Computed values

PBEsol predicts that orthorhombic As2 Cr1 (Pnnm, orthorhombic) (++−− spin pattern) has a total magnetic moment per atom of 0.00 μB/atom. PBEsol+SOC gives orthorhombic Fe1 Pd4 V1 (Cmmm, orthorhombic) (remark: doubtful) a total magnetic moment per atom of 0.00 μB/atom. PBEsol predicts that monoclinic Ag2 Co2 Ir3 (Cm, monoclinic) ((001) biaxial strain, ε∥ = +1.6%, ε⊥ = 0) has a total magnetic moment per atom of 0.61 μB/atom. r²SCAN predicts that Cr2Se2ClI (Pmm2) (+1% biaxial strain in the (001) plane) has a total magnetic moment per atom of 1.00 μB/atom. PBEsol predicts that Sr2NiTeO6 (Immm) (spins 120° spiral) has a total magnetic moment per atom of 0.00 μB/atom. PBEsol predicts that MnPtZn2 (P4/mmm) (at 2.5 GPa) has a total magnetic moment per atom of 0.85 μB/atom. rVV10 gives hexagonal Mn3 Sn1 (P63/mmc, hexagonal) (pressure: 6 GPa) a total magnetic moment per atom of 1.23 μB/atom. r²SCAN predicts that tetragonal Ag1 Eu1 Mg2 Si1 (I4mm, tetragonal) has a total magnetic moment per atom of 1.42 μB/atom. PBEsol gives MnFe5CoGe (P2/m) a total magnetic moment per atom of 1.70 μB/atom. LDA predicts that rhombohedral C4 Cr1 Ti1 V2 (R3m, rhombohedral) (cell parameters taken from ZrV2CrC4) has a total magnetic moment per atom of 0.13 μB/atom. AM05 predicts that tetragonal Fe1 Ni6 Zr1 (P4/mmm, tetragonal) has a total magnetic moment per atom of 0.56 μB/atom. B3LYP gives RbErS2 (R-3m) a total magnetic moment per atom of 0.75 μB/atom.